{"formula": "GeSb2S2Te2", "sg": "Pmm2", "xc": "PBEsol", "mean atomic volume [A^3/atom]": 27.8}
{"formula": "Ti2Cu3Ni", "sg": "Cmmm", "xc": "BEEF-vdW", "mean atomic volume [A^3/atom]": 13.5}
{"formula": "Ta₃NbO₁₀", "sg": "Cm", "case": "at 4 GPa", "xc": "PET-OMat-S (machine-learned potential)", "mean atomic volume [A^3/atom]": 14.0}
{"formula": "Cs2WCl4I2", "sg": "I4/mmm", "xc": "PET-MAD-S 1.6 (machine-learned potential)", "mean atomic volume [A^3/atom]": 34.2}
{"formula": "SnGe₄Se₅", "sg": "C2/m", "case": "-0.5% uniaxial strain along [100]", "xc": "PBEsol", "mean atomic volume [A^3/atom]": 22.4}
{"formula": "SrLaPt₂P₂", "sg": "P-3m1", "case": "+2% biaxial strain in the (0001) plane", "xc": "MS-PBEl", "mean atomic volume [A^3/atom]": 22.2}
{"formula": "C₁₈H₁₄O₂Se₂", "sg": "P-1", "case": "at 1 GPa", "xc": "rVV10", "mean atomic volume [A^3/atom]": 10.0}
{"formula": "Zr3TiO8", "sg": "I-42m", "case": "+0.8% biaxial strain in the (001) plane", "xc": "PET-MAD-S 1.6 (machine-learned potential)", "mean atomic volume [A^3/atom]": 11.2}